First-principles data

Compound	Symmetry	Theory	Remark	Cell volume per atom [Å³/atom]
CsRbH<sub>4</sub>P<sub>2</sub>	Pm, monoclinic	MACE-MPA-0+D3(BJ) (machine-learned potential)	doubtful: it relaxed to a cell whose proportions differ from the given one's by over 8%	22.0